{"formula": "the gas-phase dissociation InMe3(PH3)⁺ → InMe3⁺ + PH3", "xc": "ωB97M-V//ωB97X-D3(BJ)", "remark": "not checked against measurements", "dissociation energy at 0 K [eV]": 0.72}
{"formula": "gas-phase dissociation Pt(MeCp)Me⁻ (rearranged) → PtMe⁻ + MeCp", "xc": "ωB97M-V//ωB97X-D3(BJ)", "remark": "not checked against measurements", "dissociation energy at 0 K [eV]": 2.58}
{"formula": "RhOI2⁻(g) → RhI2(g) + O⁻(g)", "xc": "ωB97M-V//ωB97X-D3(BJ)", "remark": "not checked against measurements; unsure, as CCSD(T) disagrees; a ground state's spin is unsure", "dissociation energy at 0 K [eV]": 5.54}
{"formula": "gas-phase dissociation GaMe(OtBu)⁺ → Ga(OtBu)⁺ + CH3", "xc": "ωB97M-V//ωB97X-D3(BJ)", "remark": "not checked against measurements", "dissociation energy at 0 K [eV]": 3.38}
{"formula": "gas-phase dissociation ZrCl3(NEtMe)⁻ → ZrCl3⁻ + NEtMe", "xc": "ωB97M-V//ωB97X-D3(BJ)", "remark": "not checked against measurements; a ground state's spin is unsure", "dissociation energy at 0 K [eV]": 3.51}
{"formula": "gas-phase dissociation SiF3(StBu)⁺ → SiF2(StBu)⁺ + F", "xc": "ωB97M-V//ωB97X-D3(BJ)", "remark": "not checked against measurements", "dissociation energy at 0 K [eV]": 4.55}
{"formula": "gas-phase dissociation GaMe3(NCMe)⁺ → GaMe2(NCMe)⁺ + CH3", "case": "NCMe: acetonitrile", "xc": "ωB97M-V//ωB97X-D3(BJ)", "remark": "not checked against measurements", "dissociation energy at 0 K [eV]": 0.40}
{"formula": "gas-phase dissociation SnMe3(OiPr)⁻ → SnMe3 + OiPr⁻", "xc": "ωB97M-V//ωB97X-D3(BJ)", "remark": "not checked against measurements; the ion is at best metastable", "dissociation energy at 0 K [eV]": 1.53}
{"formula": "gas-phase dissociation GaF3(NCMe)⁻ → GaF3⁻ + MeCN", "case": "NCMe: acetonitrile", "xc": "ωB97M-V//ωB97X-D3(BJ)", "remark": "not checked against measurements", "dissociation energy at 0 K [eV]": 0.40}
{"formula": "the gas-phase dissociation HfH3Cl⁺ (rearranged) → HfH3 + Cl⁺", "xc": "ωB97M-V//ωB97X-D3(BJ)", "remark": "not checked against measurements", "dissociation energy at 0 K [eV]": 9.54}
{"formula": "gas-phase dissociation WO2(NEtMe)2⁺ → WO2(NEtMe)⁺ (rearranged) + NEtMe", "xc": "ωB97M-V//ωB97X-D3(BJ)", "remark": "not checked against measurements", "dissociation energy at 0 K [eV]": 3.85}
{"formula": "the gas-phase dissociation SiCl3(OiPr)⁻ → SiCl2(OiPr) + Cl⁻", "xc": "ωB97M-V//ωB97X-D3(BJ)", "remark": "not checked against measurements", "dissociation energy at 0 K [eV]": 1.64}